{"formula": "AgMg2GaSe4", "sg": "Pmn21", "case": "+1.2% biaxial strain in the (010) plane", "xc": "optB86b-vdW", "harmonic average of the effective mass of holes over crystal directions [m₀]": 0.463}
{"formula": "CSi2O6", "sg": "C222", "xc": "SCAN", "remark": "doubtful", "harmonic average of the effective mass of holes over crystal directions [m₀]": 2.529}
{"formula": "Ge3Si3N8", "sg": "R-3m", "xc": "revPBE", "harmonic average of the effective mass of holes over crystal directions [m₀]": 0.651}
{"formula": "LiAlO2", "sg": "R3m", "case": "at 4.5 GPa", "xc": "PBE", "remark": "doubtful", "harmonic average of the effective mass of holes over crystal directions [m₀]": 1.114}
{"formula": "Ca2TiSnO6", "sg": "P4/mmm", "xc": "PBE", "harmonic average of the effective mass of holes over crystal directions [m₀]": 1.225}
{"formula": "polar orthorhombic ZrO2", "case": "+2% biaxial strain in the (100) plane", "xc": "PBEsol", "harmonic average of the effective mass of holes over crystal directions [m₀]": 1.822, "elastic strain energy [meV per atom]": 11.13, "average in-plane stress (σ_xx + σ_yy)/2 (tensile > 0) [GPa]": 8.249}
{"formula": "CsAg2Cl3", "sg": "Cmcm", "xc": "PBEsol", "remark": "doubtful", "harmonic average of the effective mass of holes over crystal directions [m₀]": 1.831}
{"formula": "ordered ZnS0.5Se0.5", "sg": "P3m1", "xc": "PW91", "harmonic average of the effective mass of holes over crystal directions [m₀]": 0.358}
{"formula": "ordered PtS1.5Se0.5", "sg": "P3m1", "case": "on the lattice of Sn2S3Se", "xc": "PBE+D3(BJ)", "remark": "doubtful: the gap is so narrow that the bands may be inverted", "harmonic average of the effective mass of holes over crystal directions [m₀]": 1.868}
{"formula": "Y2S2Se", "sg": "P-3m1", "xc": "LDA", "harmonic average of the effective mass of holes over crystal directions [m₀]": 1.315}
{"formula": "Ag2ZnSiSe4", "sg": "I-4", "xc": "PBE", "remark": "doubtful", "harmonic average of the effective mass of holes over crystal directions [m₀]": 0.284}
{"formula": "La2YLuO6", "sg": "Pm", "case": "-1.6% biaxial strain in the (100) plane", "xc": "PBE", "remark": "doubtful", "harmonic average of the effective mass of holes over crystal directions [m₀]": 3.350}